Computed values

amorphous 5:1:6 indium-gallium-zinc oxide, H atom (of a hydroxyl; nearest O at 1.002 and 1.61 Å; its O has Zn at 2.14 Å (which has 4 O), In at 2.20 Å (6 O), In at 2.40 Å (6 O)) at interstitial H (charge -1; as a hydroxyl; nearest metals In at 2.2 Å, Zn at 2.4 Å, Zn at 2.5 Å, In at 2.5 Å and In at 2.9 Å); HSE06 on r²SCAN geometries (remark: such values missed their lab check, which had only other elements; a learned potential made the glass; metals trap two of the electrons, and in HSE06 such forms are almost never as stable as charge +1; includes a lasting rearrangement of the glass); ²H quadrupolar coupling constant (C_Q): 0.186 MHz; asymmetry parameter of the nuclear quadrupole interaction: 0.09
ferroelectric orthorhombic (Pca2_1) Hf₀.₅Zr₀.₅O₂(001) sandwiched between short-circuited Cu(001) electrodes, 8 cation planes thick, ordered alloy, fcc Cu strained to fit the film, abrupt single-domain model, polarization counted from cubic fluorite, planes counted from the interface that the polarization points away from; r²SCAN+rVV10 (remark: not checked against measurements); layer-averaged cation Bader charge (cation layer 1): 2.58 e; layer-averaged cation Bader charge (cation layer 2): 2.68 e; layer-averaged cation Bader charge (cation layer 3): 2.68 e; layer-averaged cation Bader charge (cation layer 4): 2.68 e; layer-averaged cation Bader charge (cation layer 5): 2.68 e; layer-averaged cation Bader charge (cation layer 6): 2.68 e
layer of adsorbed COD on the Rh(111) slab, 1.57 nm² cell, cod: 1,5-cyclooctadiene; rev-vdW-DF2 (remark: not checked against measurements; a forced packing, past saturation); mean energy of adsorption per adsorbed species at 3.8 nm⁻² (more negative = stronger binding, zero = unbound): -1.14 eV; mean energy of adsorption per adsorbed species at 4.5 nm⁻² (more negative = stronger binding, zero = unbound): -0.11 eV
H at the (10-12)[1-210] symmetric tilt grain boundary in hcp Ru, 1.46 solute atoms per nm²; r2SCAN (remark: this method missed its lab check); lowest segregation energy E_seg,min with respect to the most stable solute site in bulk Ru (negative if bound): -0.09 eV
a free-standing (210) film of 4 cation layers cut from brookite (Pbca) TiO2, indexed on a 9.2 × 5.4 × 5.1 Å cell, bare; r²SCAN+rVV10 (remark: not checked against measurements; the k-mesh can miss a band edge); electron affinity measured from the bulk EC to the mean of the two surface vacuum levels: 4.80 eV
atomic hydrogen on bare m-WO₃(001), coverage 0.92 per nm²; r²SCAN+rVV10 (remark: the gap nearly closes, so it's sensitive to the cell and method); deformation energy of the surface: 1.12 eV; interaction energy (E_int) of the distorted fragments, adsorbate and surface: -3.94 eV; nonlocal vdW term of the adsorption energy: -0.04 eV; change in zero-point vibrational energy on adsorption: 0.32 eV; maximum adsorbate vibrational wavenumber (harmonic approximation): 3387 cm-1
amorphous Al₂O₃ surface with an OH density of 7.2 nm⁻², reaction O-[C4H12NSi]* + Hf(NMe2)4 → O-Hf(NMe2)3* + [C4H12NSi]NMe2 (Hf(NMe2)4 = tetrakis(dimethylamido)hafnium) at a full inhibitor layer of bis(dimethylamino)dimethylsilane (bound by SiMe2(NMe2)2 + H* → SiC4H12N* + C2H7N; 1.8 per nm²), less one molecule per cell,, 1.11 nm² cell; HSE06-D3(BJ)//r²SCAN+rVV10 (remark: not checked against measurements; one patch of a glass that a learned potential made; the slab has a lower form); reaction energy from the separated reactants to the adsorbed products: -0.12 eV; net reaction energy with reactants and products at infinite separation: -0.11 eV
glassy InGaZnO₄, one He atom, at one cell's lowest site, centred 2.49 Å from the nearest atom of the undisturbed glass, closest contact He to O 2.55 Å; PBE0-D3(BJ) on r²SCAN+rVV10 geometries (remark: not checked against measurements; a learned potential made the glass); gas insertion energy E_ins (w.r.t. the free gas, negative for binding): 0.07 eV
bare RuAl (110) substrate, surface Ru atom (bonded to H, 6 Al and 4 Ru; 0.1 Å above the adsorbate-free surface's top heavy atom; one of 2 alike) beside adsorbed atomic H, coverage 1.00 per nm²; r²SCAN+rVV10; Ru–H bond length: 1.80 Å; shortest Ru–Al bond length: 2.58 Å; maximum Ru–Al bond length: 2.61 Å; smallest bonded Ru–Ru distance: 2.94 Å; maximum Ru–Ru bond length: 3.01 Å
bare Pt(111), one impact of a neutral 14.3 eV Xe atom, incident at 45° from the normal, on a line that passes 1.31 Å from Pt at the top and 1.61 Å from Pt at the top, slab at 0 K, at the moment of the greatest force on the projectile; RPBE on r²SCAN geometries (remark: not checked against measurements; one trajectory, not a mean); potential energy relative to the slab at rest and the projectile at infinity: 6.57 eV
Ir(111), with a quarter layer of O in fcc hollows (2×2); r²SCAN+rVV10; electron work function: 5.8 eV
Si₃N₄ on the polar planes of Al₀.₂₅Ga₀.₇₅N, Si atom (bonded to 4 N at 1.64 to 1.82 Å; 2.0 Å from the defect's centre; 3.0 Å into the amorphous Si3N4 from the interface at the N face (000-1) of Al0.25Ga0.75N) at an N vacancy (charge -1; 2.3 Å into the amorphous Si3N4 from the interface at the N face (000-1) of Al0.25Ga0.75N) in a stack; r²SCAN ΔSCF on HSE06 geometries (remark: atoms' shifts narrowly missed their lab check; one small model of the interface; includes a wider rearrangement of the stack; a bond of the stack has broken; the frozen core made Si's shifts 12% too large in test molecules); Si 2p CLS vs. the same atom with the defect absent: -1.69 eV